Calculated properties

BaAuIn [#187] was studied in DFT-HSE06 (remark: without LO-TO splitting), where its top zone-centre optical mode equals 123 cm-1.